Calculated properties

1. amorphous WO3 with 4.1 OH per nm² (a model of tungsten's native oxide) versus methylated amorphous SiO2 (a model of SiOCH), with 2.8 Si-CH3 and 1.4 OH per nm², initial uptake of bis(ethylcyclopentadienyl)ruthenium after the inhibitor butylphosphonic acid (100 Pa; a layer with a one-molecule gap in each cell wherever it stays, which leaves SiOCH with none), precursor at 10 Pa: transition-state theory on r2SCAN+rVV10 (no better than guessing on published processes) (remark: this method missed its lab check on sticking probabilities; first steps on ideal surfaces, not a film's selectivity; one patch of a glass that a learned potential made; the slab may have a lower form; this approach missed its lab check on selectivity; uptake on SiOCH may be too high; uptake on oxidised W is rough) log10 of the uptake rate on oxidised W over that on SiOCH (250 °C) 13.8, log10 of the uptake rate on oxidised W over that on SiOCH (350 °C) 11.3